crystal, theory, remark, result
I41/amd ZrSiO4(100) on F-43m ZnTe(110), r2SCAN+rVV10, -, interfacial work of separation 0.73 J m⁻²; d_min (film–substrate) 2.04 angstrom; interfacial dipole energy -0.19 eV
cubic CsF (100) covered by cubic LiCl (100), r2SCAN+rVV10, -, interfacial work of separation 0.29 J m⁻²; d_min (film–substrate) 1.77 angstrom; interfacial dipole energy 1.15 eV
defect chalcopyrite ZnAl₂Se₄ (100) covered by cubic TaIr₃ (100), r2SCAN+rVV10, this method failed a lab check: work of separation, interfacial work of separation 2.48 J m⁻²
NiAs2 on SiGe(110), r2SCAN meta-GGA, -, interfacial energy 0.83 J m⁻²
cubic PbSe (100)/orthorhombic PbBr₂ (100) heterointerface, r2SCAN+rVV10 with HSE06 band edges, -, VBO (PbSe − PbBr₂) 2.48 eV
amorphous Al0.7P0.3O1.8 on InAs, r2SCAN meta-GGA, a learned potential made the glass; this method failed its lab check, density of the dielectric 2.417 g/cc; ε_∞ of the gate dielectric 2.249
MoS₂ monolayer/Ti (0001) interface, r2SCAN+rVV10, -, unrelaxed work of adhesion 2.446 J m⁻²; interlayer distance 2.09 angstrom; work function Φ of the contact 4.656 eV; vacuum level (VL) shift due to the added sheet 0.290 eV
TaC/3C-SiC (001) metal-semiconductor junction, r2SCAN with HSE06 band edges, this method failed its lab check, n-type Schottky barrier 0.45 eV; p-type Schottky barrier 1.77 eV
paraelectric BaAl₂O₄ (0001) covered by monoclinic ZrS₃ (001), r2SCAN+rVV10, -, interfacial work of separation 0.42 J m⁻²; d_min (film–substrate) 2.63 angstrom; interfacial dipole energy -0.63 eV
Ir on InAlAs2(001), r2SCAN with HSE06 band edges, this method failed a lab check: a barrier's change between two contacts on one III–V crystal; this method failed a lab check: a barrier's change between two nitrides or other such compounds on Si or Ge, n-type Schottky barrier 0.34 eV; p-type Schottky barrier 1.02 eV
SiO₂ with a Pd₃Cr metal gate, r2SCAN meta-GGA, a learned potential made the glass, effective work function 4.579 eV; workfunction of the detached gate metal 4.690 eV; unrelaxed W_sep 0.494 J m⁻²
"Lu5Si3 on Si(111), with segregated Be", r2SCAN with HSE06 band edges, this method failed its lab check, n-type Schottky barrier 0.25 eV; p-type Schottky barrier 0.87 eV